Within harmonic transition-state theory on rev-vdW-DF2, the surface reaction *BH → *B + *H on the Mo(110) surface already carrying 23.2 boron atoms per nm² (periodic surface cell of 1.12 square nanometres) (remark: this method missed its lab check on clean surfaces' barriers) is found to have a log10 of the forward rate constant in s⁻¹ at 200 °C of 12.8, a log10 of the forward rate constant in s⁻¹ at 300 °C of 12.8, a log10 of the forward rate constant in s⁻¹ at 400 °C of 12.8 and a log10 of the reverse rate constant in s⁻¹ at 300 °C, per site at unit coverages of 8.8.